First-principles data

a lone hafnium adatom on monolayer MoTe₂ was studied in r²SCAN+rVV10 (remark: this method missed its lab check on metal adatoms; one such structure, met by chance), where its adsorption energy from the isolated gas-phase atom, surface-incorporated or rearranged configuration equals -4.607 eV.